Task: estimate the HSE06 result for Na2Ga2Te3Se (space group C2).
Answer: theoretical VBM–CBM gap 2.42 eV

Q: What does HSE06 give for EuGeBr4 (space group C2)?
A: The theoretical VBM–CBM gap is 2.49 eV.

Q: What does HSE06 give for Zr6In2S (space group Fm-3m)?
A: The theoretical VBM–CBM gap is 0.13 eV.

Task: estimate the HSE06 result for PbCrTcO6 (space group P312).
Answer: theoretical VBM–CBM gap 0.53 eV

Q: What does HSE06 give for KEr2CuS4 (space group Cmcm) (remark: 4f levels left out)?
A: The theoretical VBM–CBM gap is 1.96 eV.

Q: What does r²SCAN give for MgZn7Ga12 (space group R-3)?
A: The theoretical VBM–CBM gap is 0.00 eV.

Task: estimate the HSE06 result for Na2ThGeS4 (space group P2/m).
Answer: theoretical VBM–CBM gap 2.20 eV

Task: estimate the r²SCAN result for YbPtO3 (space group Cmcm).
Answer: theoretical VBM–CBM gap 0.00 eV

Q: What does r²SCAN give for BaCeAu2Sn2 (space group P-3m1)?
A: The theoretical VBM–CBM gap is 0.00 eV.

Q: What does HSE06 give for CsNiInCl6 (space group P312)?
A: The theoretical VBM–CBM gap is 4.65 eV.

Q: What does r²SCAN+rVV10 give for C30H34P2S2 (space group P1)?
A: The theoretical VBM–CBM gap is 2.02 eV.

Task: estimate the HSE06 result for FePt (space group C2/m).
Answer: theoretical VBM–CBM gap 0.00 eV
Experiment gives FePt (P4/mmm) a band gap of 0 eV (metallic, no gap).

Task: estimate the HSE06 result for RaWO4 (space group I4_1/a).
Answer: theoretical VBM–CBM gap 6.43 eV

Q: What does HSE06 give for Gd6C2O3N (space group C2/m)?
A: The theoretical VBM–CBM gap is 0.00 eV.

Task: estimate the HSE06 result for PtIn6Si2O9 (space group Fm-3m).
Answer: theoretical VBM–CBM gap 2.70 eV

Task: estimate the HSE06 result for RbNaGa2Br8 (space group R-3).
Answer: theoretical VBM–CBM gap 4.79 eV